- SrLaNi2Sb2 in P-3m1: PBEsol calculated energy band gap 0.0 eV